DFT results

Formula & System & Functional & Remark & Result \\
\hline
amorphous SiO2 with 4.1 OH per nm² & etch step (*O)3Si(OH) + HF(g) + NH3(g) → (*O)3SiF + H2O(g) + NH3(g) (HF replacing OH, with NH3 as the proton's relay), at a site where one Si atom starts bonded to O at 1.60, O at 1.63, O at 1.64, O at 1.64 Å, 1.45 nm² cell & RPBE//r²SCAN+rVV10 & not checked against measurements; a proton is already shared or passed in the adsorbed state; one patch of a glass that a learned potential made; one site of one small amorphous model; the surface is metastable, as it has a lower form & total binding energy of the two co-adsorbed molecules before reaction (negative if bound) -1.20 eV \\
OH-on-Ga, H-on-As terminated GaAs(110) at one adsorbate per top atom & etch step *Ga + *OH + HF(g) + NH3(g) → *Ga-F + H2O(g) + NH3(g) (HF turning OH into H2O, with NH3 as the proton's relay), A = 1.35 nm² per surface cell & r²SCAN+rVV10 & not checked against measurements; the surface is metastable, as it has a lower form & total binding energy of the two co-adsorbed molecules before reaction (negative if bound) -1.39 eV; net reaction energy including product desorption, relative to the separated reactants -0.40 eV; energy change from the separated reactants to the products as adsorbed, desorption not included -1.70 eV; energy required to desorb both product molecules into the gas phase 1.30 eV \\
Si$_{0.5}$Ge$_{0.5}$(100) fully covered by OH–Si–Ge–H dimers, with the adsorbates on alternating sides of the row & etch step (*Ge)(*GeH)(*Si)Si(OH) + HF(g) + HF(g) → (*Ge)(*Si)SiF(OH) + *GeH2 + HF(g) (HF breaking the Si-Ge dimer bond, with a second HF as the proton's relay), initial d(Si–O) = 1.66 Å, d(Si–Si) = 2.36 Å, d(Si–Ge) = 2.40 and 2.46 Å at the reacting Si, 2.46 Å bond cleaved, 1.22 nm² supercell & r²SCAN+rVV10 & not checked against measurements; one random arrangement of the alloy & total binding energy of the two coadsorbed reactants relative to the free molecules and surface (negative if bound) -1.46 eV \\
H-terminated Ge(111) (one H per surface Ge atom) & etch step (*Ge)GeH(OH)2 + HF(g) + H2O(g) → *GeH + GeHF(OH)2(g) + H2O(g) (HF breaking the last Ge-Ge back bond, with H2O as the proton's relay), 1.25 nm² slab model & RPBE//r²SCAN+rVV10 & not checked against measurements & total binding energy of the two coadsorbed reactants relative to the free molecules and surface (negative if bound) -0.62 eV; energy of the separated products relative to the separated reactants -0.37 eV; energy of reaction from infinitely separated reactants to surface-bound products prior to desorption -0.29 eV; energy change on desorption of both gaseous product molecules -0.08 eV \\